MgSc3In (001) surface [Cmcm, No. 63], slab thickness = 7.0 Å by PBEsol -> average DOS within approximately ±0.2 eV of the Fermi level 1.359 states/eV per atom